First-principles data

| compound | symmetry | case | theory | remark | result |
|---|---|---|---|---|---|
| 4H-SiC | P63mc | interstitial C next to interstitial O, 4H polytype, charge -2, C1 symmetry, atom: the defect's C, with 1 O, 1 C and 2 Si as neighbours | r2SCAN meta-GGA | - | highest single-atom vibrational wavenumber with all other atoms frozen 1117 cm^-1; Einstein wavenumber along the intermediate principal axis (all other atoms fixed) 828 cm^-1; single-atom vibrational frequency in the softest direction with all other atoms frozen 669 cm^-1 |
| diamond-cubic Ge | No. 227 | complex of an Al substitutional and F in an interstitial position, at the measured lattice, charge 0, C1 but nearly Cs symmetry, atom: the defect's F, with 1 Al and 1 Ge as neighbours | r2SCAN meta-GGA | the cell may be too small | highest single-atom vibrational wavenumber with all other atoms frozen 569 cm^-1; Einstein wavenumber along the intermediate principal axis (all other atoms fixed) 198 cm^-1; single-atom vibrational frequency in the softest direction with all other atoms frozen 105 cm^-1 |
| 2H-WSe2 | No. 194 | complex of a N dopant on a Se site and a Re dopant on a W site, 2H polytype, at the measured lattice, charge 0, Cs symmetry, atom: the defect's N, with 2 W and 1 Re as neighbours | r2SCAN meta-GGA | - | highest single-atom vibrational wavenumber with all other atoms frozen 565 cm^-1; Einstein wavenumber along the intermediate principal axis (all other atoms fixed) 562 cm^-1; single-atom vibrational frequency in the softest direction with all other atoms frozen 546 cm^-1 |
| hexagonal La2O3 | - | complex of an Al dopant on a La site and a Zr dopant on a La site, charge +1, C1 but nearly Cs symmetry, atom: the defect's Al, with 4 O as neighbours | r2SCAN meta-GGA | - | highest single-atom vibrational wavenumber with all other atoms frozen 535 cm^-1; Einstein wavenumber along the intermediate principal axis (all other atoms fixed) 484 cm^-1; single-atom vibrational frequency in the softest direction with all other atoms frozen 449 cm^-1 |
| C | Fd-3m | N on C's site next to O on C's site, charge 0, Cs symmetry, atom: the defect's N, with 3 C as neighbours | PBEsol at r2SCAN's lattice | - | highest single-atom vibrational wavenumber with all other atoms frozen 987 cm^-1 |
| hafnium zirconium oxide HfZrO4 | No. 7 | complex of an Al dopant on a Zr site and a C dopant on an O site, polar orthorhombic phase, Hf and Zr in alternate (001) planes, charge +3, at a 3-fold site of O, C1 symmetry, atom: the defect's Al, with 4 O, 1 C, 1 Hf and 1 Zr as neighbours | r2SCAN meta-GGA | - | highest single-atom vibrational wavenumber with all other atoms frozen 552 cm^-1; Einstein wavenumber along the intermediate principal axis (all other atoms fixed) 495 cm^-1; single-atom vibrational frequency in the softest direction with all other atoms frozen 373 cm^-1 |
| zincblende InP | No. 216 | complex of a Si dopant on an In site and a vacant P site, charge +1, Cs symmetry, atom: the defect's Si, with 3 P as neighbours | r2SCAN meta-GGA | - | highest single-atom vibrational wavenumber with all other atoms frozen 339 cm^-1; Einstein wavenumber along the intermediate principal axis (all other atoms fixed) 338 cm^-1; single-atom vibrational frequency in the softest direction with all other atoms frozen 210 cm^-1 |
| hexagonal BN | - | complex of a C dopant on a B site and a C dopant on a N site, at the measured lattice, charge 0, C2v symmetry, atom: the other of the defect's two C, with 1 C and 2 B as neighbours | r2SCAN meta-GGA | - | highest single-atom vibrational wavenumber with all other atoms frozen 1231 cm^-1; Einstein wavenumber along the intermediate principal axis (all other atoms fixed) 1142 cm^-1; single-atom vibrational frequency in the softest direction with all other atoms frozen 466 cm^-1 |
| cubic Y2O3 | Ia-3 | Al on Y's site next to Zr on Y's site, charge +1, C1 symmetry, atom: the defect's Al, with 4 O as neighbours | r2SCAN meta-GGA | the structure may be metastable in r2SCAN | highest single-atom vibrational wavenumber with all other atoms frozen 483 cm^-1; Einstein wavenumber along the intermediate principal axis (all other atoms fixed) 447 cm^-1; single-atom vibrational frequency in the softest direction with all other atoms frozen 365 cm^-1 |
| corundum (Al2O3) | - | complex of a Si dopant on an Al site and a Zr dopant on an Al site, charge 0, C3 symmetry, atom: the defect's Si, with 3 O as neighbours | r2SCAN meta-GGA | - | highest single-atom vibrational wavenumber with all other atoms frozen 539 cm^-1; Einstein wavenumber along the intermediate principal axis (all other atoms fixed) 536 cm^-1; single-atom vibrational frequency in the softest direction with all other atoms frozen 536 cm^-1 |
| wurtzite AlN | - | complex of a Si dopant on an Al site and a Ti dopant on an Al site, charge 0, C1 symmetry, atom: the defect's Si, with 4 N as neighbours | RPBE at r2SCAN's lattice | - | highest single-atom vibrational wavenumber with all other atoms frozen 584 cm^-1 |